compound, symmetry, case, functional, computed band gap Eg [eV]
ZnGeO2, Cmc21, -, rev-vdW-DF2, 1.31
tetragonal SnBaF4, P4/nmm, +1% uniaxial strain along [110], HSE06@PBE, 4.36